DFT results

formula  space group  system  method  remark  result
Hf4NbVGe4  P4/m, tetragonal  -  HSE06  -  density of states within about 0.4 eV of the Fermi level 0.381 states/eV per atom; highest zone-centre vibration of the computed cell 280.9 cm⁻¹; energy of mixing from Hf2NbGe2 and Hf2VGe2 in the P4/mbm structure 4.552 meV/atom
B2 NiMn  -  -  PBEsol  -  density of states within about 0.4 eV of the Fermi level 0.803 states/eV per atom; spin polarisation near the Fermi level -40.88 %; largest spin moment on one atom 3.425 μB
ZrTa2Nb3  P4/mmm, tetragonal  neutral N interstitial (N_i), 24-atom cell  HSE06  -  density of states within about 0.4 eV of the Fermi level 1.049 states/eV per atom
Ti4Co5Ir3  Pm  -  PBEsol  -  energy of formation -0.48 eV per atom
β-PbO2  P42/mnm  Mg substituting for Pb, 25% Mg  r²SCAN  -  calculated gap between filled and empty levels 0.000 eV
Mg2SiO4  Cmc2_1, orthorhombic  substitutional Lu on the Mg site (Lu_Mg) (4-fold site), 1 in 12  LDA  doubtful: it includes the strain energy of another functional's geometry  substitution energy 1.67 eV
Fr2ZnF4  I4/mmm, tetragonal  substitutional Cl on the F site (Cl_F) (next to 1 Zn), 1 in 20  PBEsol  -  substitution energy 1.98 eV
HfCuSn  I4/mmm  Bi substituting for Sn, 1 in 10  HSE06  -  density of states within about 0.4 eV of the Fermi level 0.255 states/eV per atom